β-Ga2O3:Sn (C2/m) with [Sn] = 3.2×10²¹ cm⁻³ (8.33% of the Ga sites), periodic array of neutral dopants, site beside 6 O, at the undoped r2SCAN lattice, site symmetry m, no spin-orbit coupling; HSE06 on r2SCAN geometries (remark: not checked against measurements); εF − εc for rigid undoped-host bands at matched electron concentration 1.933 eV; rigid-band DOS at EF of the host at the same n-type carrier concentration 3.4e+21 per eV per cm³
CH2NC on the silicon-terminated IrSi(011) surface, Miller index referred to axes b < a < c; optB88-vdW//rev-vdW-DF2 (remark: the same calculation in rev-vdW-DF2 missed its lab check); E_form (ref. CH4(g), NH3(g), H2(g)) 2.80 eV
bare Co(0001), full inhibitor layer of (dimethylamino)trimethylsilane (bound by SiMe3(NMe2) → SiC5H14N* + ½ H2), 1.47 nm² cell, 2.0 molecules per nm²; r2SCAN+rVV10; average length of the C–Co bonds anchoring the molecules to the surface 2.20 Å; average length of the N–Co bonds anchoring the molecules to the surface 2.10 Å; mean Bader (QTAIM) charge of a molecule's largest adsorbed fragment -0.38 e; change in the surface-normal dipole moment per cell compared with the uninhibited surface, positive if its positive end is on the vacuum side 1.78 e Å
orthorhombic Nb2B3 (Cmcm), averaged over orientations, single crystal with fully diffuse surfaces; r2SCAN + a Boltzmann size-effect model (remark: not checked against measurements; its bulk resistivity comes from a calculation that missed its lab check); resistivity of a 5 nm wide square wire at 295 K 35.2 uOhm cm; resistivity of a 10 nm wide square wire at 295 K 23.6 uOhm cm; resistivity of a 20 nm wide square wire at 295 K 17.8 uOhm cm; resistivity of a 50 nm wide square wire at 295 K 14.4 uOhm cm
an isolated pair of neutral K and Pt atoms, lowest electronic state found, spin-unrestricted; scalar-relativistic r2SCAN; net number of unpaired spins at a separation of 2.2 Å 1
reaction WH(Cp)* → WH* + (Cp)* on W(110); optB88-vdW//rev-vdW-DF2 (remark: the same calculation in rev-vdW-DF2 missed its lab check); activation energy from the adsorbed reactant 0.72 eV
zinc- and zirconium-codoped wurtzite Al0.75Sc0.25N, with 4.17% and 4.17% of cation sites occupied, respectively, stress-free, one quasi-random Al32Sc12Zr2Zn2N48 cell, single domain; DFT (PBEsol) (remark: not checked against measurements); piezoelectric modulus e33 2.53 C m⁻²; piezoelectric modulus e31 -0.74 C m⁻²; piezoelectric modulus e15 -0.30 C m⁻²; effective e31 of a clamped film -2.34 C m⁻²
hexagonal Ru (P6_3/mmc), As on Ru's site at the I2 stacking fault on (0001); DFT (r2SCAN) (remark: this method missed its lab check); Δγ per 1% of sites (dilute random solution estimate) -38.3 mJ/m²
4H-SiC, manganese interstitial, 4H polytype, charge +1, no free-carrier scattering, 1e20 defects/cm³; PBEsol (partly with r2SCAN force constants) + T-matrix and Boltzmann transport (remark: the same calculation in r2SCAN missed its lab check on dopants that give free carriers; the defect's scattering is probably a little low); in-plane (⊥ c) lattice thermal conductivity at 300 K 221 W/mK; c-axis lattice thermal conductivity κL at 300 K 193 W/mK
electron-induced heterolytic cleavage of gas-phase RuI into the Ru cation and the I anion; CCSD(T)//ωB97X-D3(BJ) (remark: not checked against measurements; includes a large, rough spin-orbit shift; an atom's spin-orbit lowering may be too small); thermodynamic threshold energy at 0 K 6.83 eV
gas-phase electron-impact dissociative ionization CrOF + e⁻ → F⁺ + CrO + 2e⁻; B2GP-PLYP-D3(BJ)//ωB97X-D3(BJ) (remark: not checked against measurements; spin-contaminated); thermodynamic threshold energy at 0 K 23.10 eV
the reaction Al(CH3)ClI* → Al(CH3)Cl* + I* on Al-terminated θ-CuAl2(001); rev-vdW-DF2; dTS(Al-I), breaking bond 3.62 Å; absolute value of the transition-state imaginary frequency, frozen slab 25 cm-1; net adsorbate charge at the transition state from Bader analysis -1.23 e; ΔE_ZPE‡ for the forward reaction -0.02 eV
amorphous SiO2 with a surface Si-CH3 density of 4.1 nm⁻², O atom (in CH2O2; bonded to C, and to Si of the surface) of reacted HCOOH (turned into C2H5O2 (with CH3 from the slab, on Si)), coverage 0.69 per nm²; r2SCAN ΔSCF on r2SCAN+rVV10 geometries (remark: not checked against measurements; one small patch, and a learned potential made the glass; other products may be lower); O 1s binding energy shift relative to O bonded to C in gas-phase HCOOH -1.48 eV; O 1s initial-state shift vs. C-bound O in HCOOH(g) -0.06 eV; final-state relaxation contribution to the O 1s chemical shift from oxygen bonded to carbon in the free HCOOH molecule -1.42 eV
Ir substituting for Ru in amorphous Ru50Zr50, mean over sites; PBEsol on r2SCAN geometries (remark: the same calculation in r2SCAN missed its lab check; a learned potential made the glass; sites were chosen for an easy hop of the host's atom); vacancy-mechanism activation energy referenced to Ru self-diffusion, ΔEm − Eb with Eb positive for attraction 0.08 eV
an N vacancy near the interface of Si3N4 on Si(001), 4.3 Å into the amorphous Si3N4 from interface 2, at a site bonded to 3 Si; hybrid DFT (HSE06) (remark: one site in one model); net spin moment of the cell at charge +1 0.00 μB; shortest Si–Si internuclear distance across the vacancy with defect charge q = +1 2.58 Å
gaseous W(O)Me, name: methyloxotungsten; ωB97M-V without VV10//ωB97X-D3(BJ) (remark: not checked against measurements); mean electronic polarisability at zero frequency 9.52 Å3
bare Cu(111), ordered monolayer of the phosphonic acid C12H27O3P (R-PO(OH)2 → RPO3H* + ½ H2, R = dodecyl), 5.21 molecules per nm², 2 per cell; BEEF-vdW on rev-vdW-DF2 geometries (remark: this kind of calculation missed its lab check; such changes were mostly too negative); Φ_coated − Φ_uncoated -0.91 eV
sapphire (Al2O3), cobalt dopant on an aluminum site, in its lowest form at each charge; DD-r2SCAN (remark: not checked against measurements); (0/1-) acceptor level above the valence band 3.83 eV; linear pressure coefficient of ε(0/-1) − E_VBM 33 meV/GPa; d[EC − ε(0/-1)]/dP 17 meV/GPa
diamond (C), chlorine at a substitutional site, in its lowest form at each charge; DFT (r2SCAN); lowest principal value of the force dipole tensor at defect charge q = -1, Fermi level at the top of the valence band (positive when it dilates the crystal) 21.8 eV; second-largest principal value of the elastic dipole tensor Pij at q = -1 with the Fermi level at the valence band edge (positive sign for expansion) 22.8 eV; highest elastic dipole principal value for the defect with charge -1, Fermi level at the top of the valence band (expansion positive) 62.2 eV
pseudomorphic osmium on rhodium (111), 2 monolayers; r2SCAN+rVV10 (remark: the slab's magnetism may be an artefact); workfunction 5.41 eV; shortest adlayer–Rh(substrate) interatomic distance, first adlayer 2.66 Å; Bader charge per atom in the first layer 0.12 e; layer-resolved Hirshfeld spin moment per atom of the top layer, absolute value 0.01 μB; top-layer εd relative to EF -2.00 eV
gas-phase reaction Ta(OH)3 → Ta(OH)2 + OH; a collision-limit estimate on r2SCAN-D4//PBE0-D3(BJ) (remark: not checked against measurements; a ground state's spin is unsure); log10 of the upper limit to the high-pressure-limit rate constant (s⁻¹) at 200 °C -38.4; log10 of the upper limit to the high-pressure-limit rate constant (s⁻¹) at 300 °C -28.8; log10 of the upper limit to the high-pressure-limit rate constant (s⁻¹) at 400 °C -22.1
amorphous indium gallium zinc oxide with an atomic ratio of In:Ga:Zn = 1:1:2, Zn atom (neighbours O at 2.03, 2.03, 2.07, 2.19 and 2.23 Å; H at 1.78 Å; nearest metal In at 3.13 Å; 1.78 Å from the defect) at interstitial H (charge 0; as H on metal; nearest metals Zn at 1.8 Å, Ga at 2.7 Å, Zn at 2.9 Å, In at 2.9 Å and In at 3.2 Å); HSE06 on r2SCAN geometries (remark: a learned potential made the glass; the structure isn't a minimum in HSE06; this form is never the stable one in HSE06); s contribution to the local spin moment in the PAW sphere 0.004 electrons; p-orbital spin population in the atom's PAW sphere 0.021 electrons; nd↑ − nd↓ in the atom's PAW sphere 0.049 electrons
amorphous InGaZnO4 (cooled at 270 K/ps), Ga atom (neighbours O at 1.80, 1.81 and 1.90 Å; nearest metal Ga at 2.83 Å; 1.53 Å from the defect) with the most spin in its sphere at an O vacancy (charge +1; the missing O was bonded to 1 In and 2 Ga; nearest metals Ga at 1.5 Å, Ga at 1.7 Å, In at 2.4 Å, In at 3.4 Å and In at 3.7 Å); LAK on r2SCAN geometries (remark: not checked against measurements; a learned potential made the glass; the isotropic part lacks core polarization; this form is never the stable one in HSE06); ⁶⁹Ga isotropic HFC constant 1266 MHz; ⁶⁹Ga hyperfine tensor eigenvalue closest to zero 1202 MHz; ⁶⁹Ga hyperfine tensor eigenvalue of second-largest magnitude 1207 MHz; principal ⁶⁹Ga hyperfine coupling constant of largest magnitude 1388 MHz
gas-phase reaction Sc(EtCp)3 → Sc(EtCp)2 + EtCp; ωB97M(2)//PBE0-D3(BJ) (remark: not checked against measurements); bond dissociation enthalpy at 298 K 313.2 kJ/mol